optB88-vdW predicts that 1T-PtSe2 [P-3m1] (remark: doubtful: it relaxed to a cell whose proportions differ from the given one's by over 8%) has a density of states at the Fermi level of 0.170 states/eV per atom and an average Fermi velocity of 3.161 10⁵ m/s.
GGA-PBE predicts that Ge₃Si₃N₈ [Imm2, no. 44] ([001]–[010] shear strain: +1.5%) has a reciprocal of the direction-averaged inverse hole effective mass of 0.765 m₀, a strain energy of 1.701 meV per atom and a shear stress of 3.903 GPa.
GGA-PBEsol predicts that Mn5Fe5B4Si2 [Cm] (-3% biaxial strain in the (001) plane) has a V/N of 9.2 Å3/atom.
GGA-PBEsol predicts that BaSrTi2O6 [Imm2] (-1.5% biaxial strain in the (001) plane) has a V/N of 12.0 Å3/atom.
PW91 gives a 2D sheet of CdPb₅O₆ (in-plane uniaxial ε = +0.5%, ⊥ shortest lattice translation) (remark: doubtful) an ionization potential (IP) of 4.61 eV.
rSCAN predicts that AuCu3-type ThSn₃ [Pm3̄m, no. 221] (ε_biax = -1% in the (001) plane) has a density of states within about 0.2 eV of the Fermi energy of 0.685 states/eV per atom, a strain energy of 1.095 meV per atom and an avg. in-plane stress (+ = tension) of -0.585 GPa.
r²SCAN predicts that TaVSe₅ [Cmmm, no. 65] has a V/N of 36.9 Å3/atom.
PET-OMAD-S (machine-learned potential) gives SiPdGe [P4/nmm, no. 129] a formation energy of -0.19 eV/atom.
LDA predicts that rock-salt NbC [Fm-3m] has a density of states within about 0.2 eV of the Fermi energy of 0.363 states/eV per atom, an average Fermi velocity of 8.151 10⁵ m/s, a direction-averaged ωp of 7.563 eV and a ρ × λ (directional average) of 7.073 10⁻¹⁶ Ω m².
GGA-PBEsol gives GeSiO4 [P-6m2] (at 2 GPa) a calculated band gap of 4.03 eV.
SevenNet-l3i5 (machine-learned potential) predicts that HfTi₄N₅ [Immm, no. 71] (under an applied pressure of 12 GPa) has a V/N of 9.7 Å3/atom.
revPBE gives MnS2 [Pa-3] a magnetic moment per atom of 0.34 μB/atom.
MACE-MPA-0 (machine-learned potential) predicts that Fe3PtNi [P4mm] has a V/N of 12.7 Å3/atom.
PBEsol0 gives Pb4S3Se [Fmmm] a calculated band gap of 1.46 eV.
HSE gives ScIn₂GaO₆ [R3, no. 146] a calculated minimum direct energy gap of 3.886 eV.
GGA-PBEsol predicts that tetragonal BaTiO₃ [P4mm, no. 99] has a lowest Γ-point phonon frequency excluding acoustic modes (imaginary reported as negative) of -118.7 1/cm, an average ε∞ of 6.207, a long-wavelength index of refraction (isotropic average) of 2.491 and a birefringence n∥ − n⊥ relative to the optic axis of -0.158. Experimentally, it has an electronic permittivity of 5.8 (square of refractive index), a refractive index of 2.4 (average) and a size of the birefringence of 0.07 (single crystal).
MACE-MPA-0 (machine-learned potential) predicts that Lu₂LaAlO₆ [I4/m, no. 87] has a V/N of 13.1 Å3/atom.
RPBE gives K2ClBr [P4/mmm] (at 4.5 GPa) a V/N of 30.9 Å3/atom.
SevenNet-0 (machine-learned potential) gives La₄PO₄Cl [C2/m, no. 12] (remark: without LO-TO splitting) a highest phonon wavenumber at q = 0 (without LO–TO splitting) of 427 1/cm.
GGA-PBEsol predicts that NbVO5 [Cm] (+3% biaxial strain in the (001) plane) has an a of 12.65 Å, a length of lattice vector b of 3.810 Å, a c of 3.871 Å, a ρ_calc of 3.986 g/cm^3, an average nearest-neighbor distance of 1.787 Å and a lattice strain perpendicular to the (001) planes of -3.225 %.
GGA-PBE gives InGaO₃ [Cm, no. 8] a me* of 0.18 m₀.
BLYP predicts that wurtzite AlN [P6₃mc, no. 186] has a bulk modulus B of 181 GPa. Experiment gives AlN (P63mc) a bulk modulus of 200 GPa.
PBE+D3(BJ) predicts that Mo₂Se₃Te [P3m1, no. 156] (P3m1 ordering, 24% unlike pairs) has a V/N of 20.7 Å3/atom.
LAK predicts that Sc4GaN5 [C2/m] (on the lattice of Sc4InN5) has a calculated minimum direct energy gap of 1.898 eV.